Computed values

Q: What does DFT (PBEsol) give for a slab cut parallel to the (11-20) plane of ordered Hf0.75Ti0.25P (about 7 Å thick, with As for the outermost P)?
A: The average nearest-neighbor distance ⟨dNN⟩ is 2.458 Å, the separation of the outermost nuclei along the surface normal is 6.258 Å and the nearest-neighbor distance between a substituted site and the rest of the film is 2.516 Å.

Q: What does r2SCAN+D3(BJ) give for a two-dimensional (2D) nanosheet of VPtSe4 (C2/m, No. 12) (2 layers)?
A: The average nearest-neighbor distance ⟨dNN⟩ is 2.451 Å, the separation of the outermost nuclei along the surface normal is 9.339 Å and the average interlayer distance d is 6.028 Å.

Task: estimate the DFT (r2SCAN) result for the (010) surface of La8AuZn2 (C2/m) (7.8 Å film).
Answer: average nearest-neighbor distance ⟨dNN⟩ 3.052 Å, vertical distance between the film's topmost and bottommost nuclei 5.816 Å and shortest interatomic distance d_min 2.989 Å

Task: estimate the DFT (r2SCAN) result for the (100) surface plane of SrMg2Rh2 (P4/mbm, No. 127) (3.9 Å film).
Answer: average nearest-neighbor distance ⟨dNN⟩ 2.574 Å, vertical distance between the film's topmost and bottommost nuclei 3.203 Å and shortest interatomic distance d_min 2.555 Å

Q: What does DFT (r2SCAN) give for the (101) surface plane of MoFe2Pt3 (P4/mmm, No. 123) (10.5 Å film)?
A: The average nearest-neighbor distance ⟨dNN⟩ is 2.588 Å, the vertical distance between the film's topmost and bottommost nuclei is 9.653 Å and the shortest interatomic distance d_min is 2.444 Å.

Q: What does DFT (r2SCAN) give for the (100) surface plane of Rh2CoSe6 (C2/m, No. 12) (9.1 Å film)?
A: The average nearest-neighbor distance ⟨dNN⟩ is 2.418 Å, the vertical distance between the film's topmost and bottommost nuclei is 7.664 Å and the shortest interatomic distance d_min is 2.395 Å.

Q: What does DFT (r2SCAN) give for the (11-20) surface plane of LaYBiTe (R3m, No. 160) (9.0 Å film)?
A: The average nearest-neighbor distance ⟨dNN⟩ is 3.095 Å, the vertical distance between the film's topmost and bottommost nuclei is 7.294 Å and the shortest interatomic distance d_min is 2.968 Å.

Q: What does rVV10 give for a two-dimensional (2D) nanosheet of plutonium triiodide (Cmcm, No. 63) (1 layer)?
A: The average nearest-neighbor distance ⟨dNN⟩ is 3.200 Å, the separation of the outermost nuclei along the surface normal is 4.991 Å, the lattice constant a is 4.243 Å and the cell length b is 10.04 Å.

Task: estimate the DFT (PBEsol) result for the (110) surface plane of FeCoAl2 (Fm-3m, No. 225) (10.0 Å film).
Answer: average nearest-neighbor distance ⟨dNN⟩ 2.435 Å, vertical distance between the film's topmost and bottommost nuclei 8.196 Å and shortest interatomic distance d_min 2.407 Å

Q: What does DFT (r2SCAN) give for the (001) surface plane of RbInPo (Cmcm, No. 63) (5.5 Å film)?
A: The average nearest-neighbor distance ⟨dNN⟩ is 3.278 Å, the vertical distance between the film's topmost and bottommost nuclei is 3.082 Å and the shortest interatomic distance d_min is 3.056 Å.

Task: estimate the DFT (PBEsol) result for the (0001) surface of Sm2O3 (P-3m1) (11.5 Å film).
Answer: average nearest-neighbor distance ⟨dNN⟩ 2.315 Å, vertical distance between the film's topmost and bottommost nuclei 9.804 Å and shortest interatomic distance d_min 2.250 Å

Q: What does DFT (r2SCAN) give for the (10-10) surface plane of BaRhPt2Ga4 (R-3m, No. 166) (6.1 Å film)?
A: The average nearest-neighbor distance ⟨dNN⟩ is 2.588 Å, the vertical distance between the film's topmost and bottommost nuclei is 5.431 Å and the shortest interatomic distance d_min is 2.417 Å.

Q: What does DFT (PBEsol) give for a (10-11) film of Nb6Ni7 (about 8 Å thick, with Zr for the outermost Nb)?
A: The average nearest-neighbor distance ⟨dNN⟩ is 2.503 Å, the separation of the outermost nuclei along the surface normal is 7.896 Å and the nearest-neighbor distance between a substituted site and the rest of the film is 2.675 Å.

Q: What does DFT (r2SCAN) give for the (110) surface plane of Zr2CoNiSb2 (I-42d, No. 122) (8.5 Å film)?
A: The average nearest-neighbor distance ⟨dNN⟩ is 2.538 Å, the vertical distance between the film's topmost and bottommost nuclei is 6.859 Å and the shortest interatomic distance d_min is 2.428 Å.

Q: What does DFT (r2SCAN) give for the (100) surface plane of Mg3Si2 (P43212, No. 96) (5.2 Å film)?
A: The average nearest-neighbor distance ⟨dNN⟩ is 2.582 Å, the vertical distance between the film's topmost and bottommost nuclei is 4.229 Å and the shortest interatomic distance d_min is 2.352 Å.

Q: What does DFT (r2SCAN) give for the (110) surface plane of TiTa2NbC4 (P4/mmm, No. 123) (4.4 Å film)?
A: The average nearest-neighbor distance ⟨dNN⟩ is 2.133 Å, the vertical distance between the film's topmost and bottommost nuclei is 2.393 Å and the shortest interatomic distance d_min is 2.107 Å.

Q: What does DFT (r2SCAN) give for the (100) surface plane of Ti4Mo (I4/m, No. 87) (10.7 Å film)?
A: The average nearest-neighbor distance ⟨dNN⟩ is 2.639 Å, the vertical distance between the film's topmost and bottommost nuclei is 9.634 Å and the shortest interatomic distance d_min is 2.579 Å.

Task: estimate the DFT (PBEsol) result for the (10-10) surface plane of LiLaAg2P2 (P-3m1, No. 164) (14.8 Å film).
Answer: average nearest-neighbor distance ⟨dNN⟩ 2.581 Å, vertical distance between the film's topmost and bottommost nuclei 13.41 Å and shortest interatomic distance d_min 2.405 Å

Task: estimate the DFT (PBEsol) result for the (001) surface plane of Co8Au (I4/mmm, No. 139) (3.5 Å film).
Answer: average nearest-neighbor distance ⟨dNN⟩ 2.350 Å, vertical distance between the film's topmost and bottommost nuclei 2.537 Å and shortest interatomic distance d_min 2.317 Å

Task: estimate the r2SCAN+rVV10 result for a two-dimensional (2D) nanosheet of FePbO3 (R-3, No. 148) (2 layers).
Answer: average nearest-neighbor distance ⟨dNN⟩ 1.947 Å, separation of the outermost nuclei along the surface normal 10.98 Å and average interlayer distance d 6.525 Å

Q: What does hybrid DFT (HSE06) give for the (110) surface plane of Ga2SiS (I-42d, No. 122) (9.8 Å film)?
A: The average nearest-neighbor distance ⟨dNN⟩ is 2.380 Å, the vertical distance between the film's topmost and bottommost nuclei is 8.731 Å and the shortest interatomic distance d_min is 2.344 Å.

Q: What does r2SCAN+D3(BJ) give for a two-dimensional (2D) nanosheet of SnSSe (P63mc, No. 186) (4 layers)?
A: The average nearest-neighbor distance ⟨dNN⟩ is 2.627 Å, the separation of the outermost nuclei along the surface normal is 21.41 Å and the average interlayer distance d is 6.125 Å.

Task: estimate the DFT (r2SCAN) result for the (010) surface of Cu2GeTe3 (Imm2) (6.3 Å film).
Answer: average nearest-neighbor distance ⟨dNN⟩ 2.515 Å, vertical distance between the film's topmost and bottommost nuclei 4.543 Å and shortest interatomic distance d_min 2.492 Å

Task: estimate the DFT (r2SCAN) result for the (100) surface plane of MgPtIn (I4mm, No. 107) (13.9 Å film).
Answer: average nearest-neighbor distance ⟨dNN⟩ 2.728 Å, vertical distance between the film's topmost and bottommost nuclei 12.42 Å and shortest interatomic distance d_min 2.655 Å

Q: What does hybrid DFT (HSE06) give for the (100) surface plane of LaBS3 (P21/m, No. 11) (20.1 Å film)?
A: The average nearest-neighbor distance ⟨dNN⟩ is 2.024 Å, the vertical distance between the film's topmost and bottommost nuclei is 18.59 Å and the shortest interatomic distance d_min is 1.791 Å.

Q: What does DFT (r2SCAN) give for the (100) surface plane of BaNi2Si (Pmmn, No. 59) (8.0 Å film)?
A: The average nearest-neighbor distance ⟨dNN⟩ is 2.481 Å, the vertical distance between the film's topmost and bottommost nuclei is 7.100 Å and the shortest interatomic distance d_min is 2.264 Å.

Task: estimate the DFT (r2SCAN) result for the (100) surface plane of Zr4PtGa (I422, No. 97) (13.3 Å film).
Answer: average nearest-neighbor distance ⟨dNN⟩ 2.768 Å, vertical distance between the film's topmost and bottommost nuclei 11.60 Å and shortest interatomic distance d_min 2.680 Å

Q: What does DFT (r2SCAN) give for the (100) surface plane of palladium silicide (P4/nmm, No. 129) (7.4 Å film)?
A: The average nearest-neighbor distance ⟨dNN⟩ is 2.363 Å, the vertical distance between the film's topmost and bottommost nuclei is 5.899 Å and the shortest interatomic distance d_min is 2.324 Å.

Task: estimate the DFT (PBEsol) result for the (100) surface plane of MnFeAl (P4/nmm, No. 129) (5.6 Å film).
Answer: average nearest-neighbor distance ⟨dNN⟩ 2.380 Å, vertical distance between the film's topmost and bottommost nuclei 4.359 Å and shortest interatomic distance d_min 2.308 Å

Q: What does DFT (PBEsol) give for a slab cut parallel to the (110) plane of MgY2Sc (about 7 Å thick, with Ag for the outermost Mg)?
A: The average nearest-neighbor distance ⟨dNN⟩ is 3.088 Å, the separation of the outermost nuclei along the surface normal is 4.879 Å and the nearest-neighbor distance between a substituted site and the rest of the film is 2.985 Å.

Task: estimate the DFT (r2SCAN) result for the (100) surface plane of SrCo2GeN (Cmcm, No. 63) (7.8 Å film).
Answer: average nearest-neighbor distance ⟨dNN⟩ 2.035 Å, vertical distance between the film's topmost and bottommost nuclei 6.104 Å and shortest interatomic distance d_min 1.670 Å

Task: estimate the DFT (r2SCAN) result for the (100) surface plane of BaAu3Ge (I4mm, No. 107) (4.7 Å film).
Answer: average nearest-neighbor distance ⟨dNN⟩ 2.667 Å, vertical distance between the film's topmost and bottommost nuclei 2.786 Å and shortest interatomic distance d_min 2.501 Å